## Ti2MoSi2 (space group P4/mbm)
r2SCAN results
D_calc: 5.58 g/cm^3
signed distance to the hull of all other phases (positive above): -24 meV per atom
cohesive energy per atom: 5.62 eV atom⁻¹
total DOS at the Fermi energy: 0.33 per eV per atom

## YSc22MoSe24S24 (space group P1)
r2SCAN results
remark: the magnetic order is undecided
magnetic moment per atom: 0.04 μ_B/atom

## Sc6AgPb(30-31) surface (space group P-6m2)
r2SCAN results
surface energy σ: 1.16 J/m2

## BaY2O4 (space group Pnma)
HSE06 results
magnetic moment per atom: 0.00 μ_B/atom